A (110) film of CaP3 (about 11 Å thick) was studied in vdW-DF2, where its WF equals 4.0 eV.
Within HSE, the (010) surface plane of Sc3Ir2Co [Cmmm] (6.7 Å film) (remark: doubtful) is found to have a WF of 3.9 eV.
Within r2SCAN+SOC, the (100) surface of Ir5Rh4 [I4/mmm] (4.0 Å film) is found to have a WF of 4.5 eV.
Within r2SCAN+D3(BJ)-ATM, the (110) surface plane of SrCd2 [Imma] (4.3 Å film) is found to have a WF of 2.9 eV.
Within GGA-PBEsol, the (110) surface of Ir2ZnAl [Fm-3m] (10.6 Å film) is found to have a WF of 5.1 eV.
Hf_{Sb} (site 2 of 2) in a sheet of Bi3InSb2Te9 (1 in 4) was studied in r²SCAN (remark: doubtful), where its WF equals 4.6 eV.
Within rVV10, the (0001) surface plane of TiGe2 [P6222] (11.3 Å film) is found to have a WF of 4.2 eV.
Within r2SCAN+SOC, the (110) surface plane of AuAl [I4/mcm] (12.3 Å film) is found to have a WF of 4.4 eV.
Within r²SCAN, the (010) surface plane of Ca2Pd2Ga [C2/c] (5.6 Å film) is found to have a WF of 3.1 eV.
Within HISS, the (0001) surface plane of Mg3YCu3 [P63/m] (6.5 Å film) is found to have a WF of 3.6 eV.
The (110) surface plane of TiNi4 [I4/m] (7.9 Å film) was studied in GGA-PBEsol, where its WF equals 4.5 eV.
Within r2SCAN+rVV10, the (100) surface plane of Sr2MnO3Cl [P4/nmm] (9.6 Å film) is found to have a WF of 3.4 eV.
The (110) surface plane of Ti2TaMn [P4/mmm] (16.8 Å film) was studied in rev-vdW-DF2, where its WF equals 4.6 eV.
The (100) surface plane of U2Ir2Sn [P4/mbm] (7.6 Å film) was studied in PBEsol+SOC (remark: doubtful), where its WF equals 3.4 eV.
The (100) surface plane of Sc2Ti2Sn2O [I4/mmm] (8.2 Å film) was studied in HISS, where its WF equals 3.9 eV.
The (10-10) surface of Ca2VIr3 [P63/mmc] (4.7 Å film) was studied in r²SCAN, where its WF equals 3.0 eV.
Within GGA-PBEsol, the (10-10) surface plane of Hf6ZrTi2 [P6/mmm] (4.2 Å film) is found to have a WF of 3.6 eV.
The (100) surface plane of SrPdZnGe2 [I-4m2] (6.4 Å film) was studied in r2SCAN+SOC, where its WF equals 3.8 eV.
The (10-10) surface of CuAuO2 [P63/mmc] (7.7 Å film) was studied in optPBE-vdW, where its WF equals 6.1 eV.
Within AM05, the (11-20) surface plane of Ti4SnBiN2 [P-6m2] (8.0 Å film) is found to have a WF of 3.4 eV.
Within r²SCAN, the (100) surface plane of PdAu3In2 [C2/m] (5.9 Å film) (remark: doubtful: the k-mesh, or the interpolation on it, may be too coarse) is found to have a WF of 4.4 eV.
The (010) surface of Ta2NbAsP2 [Amm2] (14.9 Å film) was studied in r²SCAN, where its WF equals 4.3 eV.
Within HISS, a (110)-oriented film of TaRh2Al (about 10 Å thick, with Sn for the outermost Al) is found to have a WF of 4.6 eV.
The (001) surface of CoNi2Al2 [I4/mmm] (21.5 Å film) was studied in r²SCAN, where its WF equals 4.7 eV.